Formula	Space group	System	lab value	Functional	Remark	Result
LuYO$_3$	C2/m	-	-	MACE-MPA-0+D3(BJ) (machine-learned potential)	-	formation energy -3.81 eV per atom
K6Cl5Br	P2/m	Cu substituting for K (site 4 of 4), 1 in 12	-	PBE	-	calculated widest gap near the Fermi level 2.895 eV; calculated gap between filled and empty levels 2.895 eV
beta-GaSe	-	sheet, 2 layers thick	GaSe (phase not stated): ionisation energy = 5.4 eV	HSE06+D3(BJ)	-	ionization potential 5.93 eV
CsBaI$_3$	Pnma	(0 1 0) facet, film thickness 10.5 Å	-	PBEsol	-	electron affinity 2.17 eV
ZrTi$_3$Cr$_2$N$_6$	P2/m	-	-	LDA	-	density of states within about 0.4 eV of the Fermi level 0.458 states/eV per atom; spin polarisation near the Fermi level -8.18 %; largest spin moment on one atom 1.587 μB
MoSi2-type Zr$_2$Pd	-	(1 0 0) facet, film thickness 5.0 Å	-	r²SCAN	doubtful: the cell's symmetry or starting geometry may have kept it from a lower structure	work function 3.62 eV
Mg2TiGeO6	R3	neutral Ge-on-Mg antisite (site 1 of 2), 40-atom cell, from the pure elements	-	r²SCAN	doubtful: it includes the strain energy of another functional's geometry	formation energy 5.26 eV
Bi$_2$S$_2$Se	P2/m	-	-	MACE-MPA-0+D3(BJ) (machine-learned potential)	-	bulk modulus 38 GPa
MoSSe	Pnma	sheet, 3 layers thick	-	r2SCAN+D3(BJ)-ATM	-	cleavage energy 0.31 J/m²
Mo$_3$WO$_{12}$	P1	-	-	PBEsol	-	mean electron effective mass 0.84 electron masses
H$_5$P$_3$O$_{10}$	P$\bar{1}$	-	-	r2SCAN+D3(BJ)	-	volume 8.9 Å³ per atom
CoNiAl	P3m1	neutral vacant Ni site (Va$_{Ni}$), 27-atom host supercell	-	PBEsol	-	mean outward shift of the defect site's first shell of neighbours -0.017 Å; largest shift of a host atom 0.073 Å
GaN	R$\bar{3}$m	(11$\bar{2}$0) facet, film thickness 9.4 Å	GaN (P63mc): electron affinity = 4.1 eV (n-type)	LDA	-	electron affinity 4.08 eV
NbMoS$_4$	P$\bar{6}$m2	-	-	PBE+D3(BJ)	-	lattice constant a 3.223 Å; lattice constant c 11.94 Å
SnSiO4	I-4	Sb substituting for Si, 1 in 5	-	LDA	-	net spin moment of the cell 0.926 μB; largest spin moment on one atom 0.163 μB
CoNiSi$_4$	R$\bar{3}$m	(11$\bar{2}$0) facet, film thickness 7.5 Å	-	PBE	doubtful: it includes the strain energy of another functional's geometry	surface energy 1.53 J/m²
Mg$_5$ZnO$_6$	Cmmm	(0 1 0) facet, film thickness 19.0 Å	-	PBEsol	-	calculated smallest direct gap 3.463 eV
Li$_2$CoTiO$_4$	C2/m	(0 1 0) facet, film thickness 7.4 Å	-	PBE	-	work function 4.42 eV
MnCoF4	Cmm2	Cl substituting for F (next to 2 Co and 1 Mn), 1 in 16	-	HSEsol	doubtful	calculated widest gap near the Fermi level 3.872 eV
NaSnN	P63mc	(11-20) surface, 6.6 Å film	-	PBEsol	-	surface energy 0.89 J/m²
bct In	-	(0 0 1) facet, film thickness 11.2 Å	In (I4/mmm): mean surface energy = 0.6 J/m²	PBEsol	-	surface energy 0.50 J/m²
ZnTlGaO$_4$	R3m	(11$\bar{2}$0) facet, film thickness 8.5 Å	-	PBEsol	-	ionization potential 5.94 eV
Li$_2$ZnSi$_3$	P3m1	-	-	MACE-MPA-0 (machine-learned potential)	-	shear modulus (Hill average) 28.45 GPa; Young's modulus (Hill average) 75.09 GPa; elastic constant C11 104.8 GPa; elastic constant C12 62.02 GPa; elastic constant C13 44.39 GPa; elastic constant C33 114.2 GPa
Cd3ZnSe4	P3m1	As substituting for Se (site 1 of 4), 25% As	-	HSE06	-	calculated gap between filled and empty levels 0.000 eV
InAl$_2$Sb$_3$	P3m1	(11$\bar{2}$0) facet, film thickness 4.4 Å	-	r²SCAN	-	mean distance to the nearest neighbour 2.654 Å; distance between the film's outermost nuclei 3.086 Å; shortest distance between two atoms 2.618 Å
YRh2Si2	I4/mmm	Au substituting for Rh, 1 in 10	-	r²SCAN	-	lattice constant a 4.051 Å; lattice constant c 9.994 Å; mean distance from the doped site to its 4 nearest neighbours 2.507 Å; change in volume per atom 0.875 %
white tin (Sn)	-	substitutional Al dopant (Al$_{Sn}$), 6.25% Al doping	-	PBE	-	lattice constant a 5.889 Å; lattice constant c 3.206 Å; mean distance from the doped site to its 6 nearest neighbours 2.967 Å; change in volume per atom -2.093 %
GaAl$_5$As$_6$	Pmm2	S at the As position (S$_{As}$) (site 3 of 4), 1 out of 24	-	PBEsol	doubtful	substitution energy 0.02 eV
LiInAsCl	R3m	(11-20) surface, 6.3 Å film	-	SCAN	-	electron affinity 3.95 eV
WSeTe	P$\bar{6}$m2	-	-	PBE+D3(BJ)	-	lattice constant a 3.385 Å; lattice constant c 13.28 Å
GaAl$_4$As$_5$	Imm2	-	-	PET-OMat-S (machine-learned potential)	-	bulk modulus 65 GPa
3C-SiC	F-43m	-	band gap = 2.2 eV (3C, 298 K)	HSE06	-	calculated band gap 2.26 eV